Simulation summary

amorphous indium gallium zinc oxide with an atomic ratio of In:Ga:Zn = 1:4:1, Ga atom (bonded to 4 O; 3.80 Å from the defect) at an O vacancy holding one H (charge -1; as H on metal; the missing O was bonded to 1 In, 1 Ga and 1 Zn; nearest metals Ga at 1.7 Å, In at 2.0 Å, Zn at 2.2 Å, Ga at 3.2 Å and Ga at 3.7 Å) by r2SCAN meta-GGA (remark: such values missed their lab check; a learned potential made the glass; metals trap two of the electrons, and in HSE06 such forms are almost never as stable as charge +1) => ⁷¹Ga C_Q 14.2 MHz, asymmetry ηQ of the quadrupole coupling tensor 0.58
gaseous GaCl2(NMe3), name: dichloro(trimethylamine)gallium by binary-encounter-Bethe (BEB) theory on G0W0 levels//ωB97X-D3(BJ) (remark: this method missed its lab check) => peak value of the total electron ionisation cross-section Q_ion 21.2 Å²
1L-HfS2 on polar 1L-CuInP2Se6, √3×√3 on 1×1 cells, rotated by 30°, the polar layer strained to fit, the polar layer's dipole towards HfS2, which lies on its side with the Cu by HSE06 on r²SCAN+rVV10 geometries (remark: not checked against measurements) => computed band gap 0.99 eV
aqueous cleavage of the Si-Si bond of SiF3-SiH2CH3 (a cluster model of carbon-doped silicon) by water, 3 further explicit waters, in pure water, associative path by ωB97M-V/SMD//B3LYP-D4 (remark: this method missed its lab check) => electronic energy ΔE of the prereaction complex referenced to the free reactants -24.7 kJ/mol, ΔE_elec of TS1 (Si-O formation) vs. separated reactants -20.8 kJ/mol, Eel(INT1, adduct) − Eel(separated reactants) -26.2 kJ/mol, electronic energy of TS2 (Si–O bond formation) relative to separated reactants -7.0 kJ/mol, electronic energy of the second reaction intermediate (adduct) measured from the reactants at infinite separation -17.3 kJ/mol, electronic energy of the third transition state relative to the separated reactants (Si-Si breaks and H transfer) 88.6 kJ/mol
amorphous Ga-Zn oxide (Ga:Zn = 5:1), Ga atom (bonded to 4 O; 3.70 Å from the defect) at interstitial H (charge -1; as a hydroxyl; nearest metals Ga at 2.5 Å, Zn at 2.6 Å, Ga at 2.7 Å, Zn at 2.8 Å and Ga at 3.0 Å) by r2SCAN meta-GGA (remark: not checked against measurements; a learned potential made the glass; metals trap two of the electrons; without the cell's charged background, about 0.2 eV higher per unit of positive charge; with the core hole its sign may differ) => ΔEB(Ga 1s, initial state) with respect to the pristine-film Ga average 0.10 eV, defect-induced initial-state shift in the Ga 1s binding energy of the same atom -0.05 eV
solid Mo(C4H7)(C5H5)(CO)2 (C4H7 has SMILES C=C([CH2-])C), molecular crystal, space group P21/c, 4 formula units per primitive cell, hypothetical packing copied from the Cr analogue by PBE0-D4//rev-vdW-DF2 (remark: the same calculation in rev-vdW-DF2 missed its lab check on differences between like compounds) => Δ_subH at 298 K 85.9 kJ/mol
a-InGaO (In:Ga = 1:2), Ga atom (bonded to 5 O at 1.87 to 2.05 Å), defect-free, quenched sample 7 by r2SCAN meta-GGA (remark: such values missed their lab check; a learned potential made the glass) => ⁷¹Ga C_Q -7.2 MHz, asymmetry ηQ of the quadrupole coupling tensor 0.55
clean InSb(110), reaction Si2H6(g) → SiH3* + SiH3* (dissociative adsorption; SiH3 goes to the In atom and SiH3 to the Sb atom) at two bonded surface atoms (bare In and bare Sb), 1.80 nm² cell by transition-state theory on ωB97M-V//r²SCAN+rVV10 (remark: r2SCAN+rVV10 missed its lab check on barriers) => log10 of the gas-surface reaction rate in s⁻¹ per free site at a reactant gas pressure of 1 Torr and 300 °C -9.3, log10 of the gas-surface reaction rate in s⁻¹ per free site at a reactant gas pressure of 1 Torr and 400 °C -7.5, log10 of the gas-surface reaction rate in s⁻¹ per free site at a reactant gas pressure of 1 Torr and 500 °C -6.2, common logarithm of the rate constant in s⁻¹ for the adsorbed reactant to cross the barrier at 300 °C -3.8, common logarithm of the rate constant in s⁻¹ for the adsorbed reactant to cross the barrier at 400 °C -1.4, common logarithm of the rate constant in s⁻¹ for the adsorbed reactant to cross the barrier at 500 °C 0.4
4H-SiC (P63mc), Mg on Si's site next to Ti on Si's site, on the quasi-cubic site of Si and the quasi-cubic site of Si, net spin 1 μB at charge -1 and 0 μB at charge -2 by HISS (remark: such barriers missed their lab check, and real ones can be far lower) => classical electron capture barrier at charge -1 from the configuration coordinate diagram 1.59 eV, Marcus barrier height for electron trapping at the defect with charge -1 1.75 eV, activation barrier for capture of a hole at charge -2, Marcus model 0.42 eV
elementary step HCOOH* → HCO* + OH* over Rh(111) in the presence of 3.0 preadsorbed CH2CHCH2 species per nm², 1.01 nm² cell by harmonic transition-state theory on RPBE//rev-vdW-DF2 (remark: the reactant is unbound in this method, so this means little) => log10 of the rate constant of the forward reaction in s⁻¹ at 200 °C 4.9, log10 of the rate constant of the forward reaction in s⁻¹ at 300 °C 6.1, log10 of the rate constant of the forward reaction in s⁻¹ at 400 °C 7.0
reaction [Mn(C3H2O4)(H2O)4] + C3H2O4²⁻ ⇌ [Mn(C3H2O4)2(H2O)2]²⁻ + 2 H2O in aqueous solution, ligand, in any protonation state: malonate by PBE0-D3(BJ)/SMD//B3LYP-D4 with 12 explicit outer waters (remark: the same calculation in ωB97M-V/SMD missed its lab check; the method's mean absolute error on like measurements is 3.3 log units) => log stability constant (log₁₀ K) at 25 °C 2.0
Co(CO)3(NO)* fragmentation step giving Co(CO)2(NO)* + CO* on a CoSi2(110) slab with an Co/Si mixed termination by harmonic transition-state theory on optB88-vdW//rev-vdW-DF2 (remark: the same calculation in rev-vdW-DF2 missed its lab check on barriers; the barrier may be far too high, as the path may not begin at the reactant's lowest pose; it probably has a faster way to split; the saddle is mainly another motion than the bond's breaking) => log10 of the reverse rate constant in s⁻¹ at 300 °C, per site at unit coverages 1.5, log10 of the reaction probability per gas-surface collision at 300 °C 0.0
H-passivated Ge(100)-(2×1), each dimer atom bonded to one H, reaction Ge-H* + Zr(NMe2)4 → Ge-NMe2* + ZrH(NMe2)3 (ligand's swap with surface hydrogen), 1.28 nm² cell by HSE06-D3(BJ)//r²SCAN+rVV10 (remark: not checked against measurements) => activation barrier from the adsorbed state 0.73 eV, apparent activation energy (TS relative to the separated reactants) -0.13 eV, energy barrier of the reverse surface reaction, from adsorbed products 0.39 eV, effective energy barrier including the desorption step (largest climb from any state to any later state) 1.62 eV
Au(111) with 3.4×10¹⁴ F/cm² on its terrace, etch step *AuF + *F → AuF2(g) (the Au is an adatom, and takes F from the terrace), 1.16 nm² cell by RPBE//r²SCAN+rVV10 (remark: not checked against measurements) => energy change of the surface reaction up to the adsorbed products, without desorption -0.58 eV
HBr-dosed clean amorphous HfO2, 10.0 HBr/nm², recoil ejection of H3O from the surface, kick along the outward normal to the group H3O as a whole, which has no covalent bonds to the surface and whose O lies 1.36 Å below the highest atom, 1.19 nm² cell at 0 K by HSE06 on r²SCAN geometries (remark: not checked against measurements; it's an ion on the surface but leaves neutral, so this includes moving an electron; a learned potential made the glass) => unrelaxed binding energy of H3O (cost of removal as a neutral unit, all atoms fixed) 5.77 eV
N on O's site near the interface of amorphous SiO2 on amorphous InGaZnO4 (model 2), 3.5 Å into the amorphous InGaZnO4 from interface 1 by HSE06 hybrid DFT (remark: one site in one model; one charge is only metastable; the defect moves or rebonds away from this site; includes a wider rearrangement of the stack; an unsure charge correction; this method missed its lab check) => defect level (+6/+5) above EV of a-InGaZnO4 -1.66 eV